Simulation summary

| crystal | symmetry | system | theory | DOS within ~0.2 eV of EF [states/eV per atom] | ⟨vF⟩ [10⁵ m/s] | spin polarization ratio near the Fermi energy [%] | largest atomic spin magnetic moment [μB] | MAE (positive for easy axis) [meV per atom] | magnetocrystalline anisotropy constant K (K > 0 for an easy axis) [MJ/m³] |
|---|---|---|---|---|---|---|---|---|---|
| B2 NiMn | Pm-3m, No. 221 | +0.5% isotropic strain within the (001) plane | DFT-PBEsol | 0.772 | 3.305 | -64.67 | 3.419 | 0.009 | 0.121 |